CsK2Cu3As2 [R-3m]
functional: LDA
heat of formation: -0.3 eV atom⁻¹

HgAg2SiSeTe3 [Cm, No. 8]
functional: PET-OMat-S (machine-learned potential)
heat of formation: -0.1 eV atom⁻¹

ilmenite-type lithium metatantalate
functional: r2SCAN
heat of formation: -2.9 eV atom⁻¹
measured: LiTaO3 (hexagonal, R3c): formation enthalpy = -1419.2 kJ/mol (298 K)

HgMn3S2Te2 [P3m1, No. 156]
functional: HSE06
remark: not the ground state
heat of formation: -0.7 eV atom⁻¹